## hexagonal zinc(II) selenide, +2% equibiaxial strain in (11-20), other strain components zero
HSE06 results
calculated smallest valence-to-conduction band gap at the same k-point: 2.212 eV
experimental value: unstrained ZnSe (wurtzite, P63mc): band gap = 2.8 eV

## RbCsHOCl (P1)
PBEsol results
lowest zone-centre optic mode frequency (negative when imaginary): 32.59 1/cm
average ε∞: 2.536
directionally averaged long-wavelength refractive index: 1.593

## GeBi4STe6 (P-3m1)
r²SCAN+SOC results
remark: doubtful: it includes the strain energy of another functional's geometry
formation energy from the elements: -0.18 eV atom⁻¹

## FeGaLa2O6 (R-3)
HSE06 results
remark: not the ground state; without LO-TO splitting
top zone-centre optical mode: 718 1/cm

## SnAg5 (P-62m), (0001)-plane biaxial strain: -2%
PET-OMat-S (machine-learned potential) results
atomic volume: 18.5 A^3/atom

## AcLa2Na3Te6 (C2/m)
PBEsol results
polycrystalline longitudinal elastic wave velocity vl: 3.005 km s⁻¹
transverse sound velocity vt of the polycrystalline aggregate: 1.700 km s⁻¹
θD from the mean sound velocity: 173.4 K

## Ag8Zr3Hf (Immm), in the HfZr3Pd8 lattice
HSE06 results
average DOS within approximately ±0.4 eV of the Fermi level: 0.324 states/eV per atom

## SnSr2Se3 (P-3m1)
AM05 results
atomic volume: 29.3 A^3/atom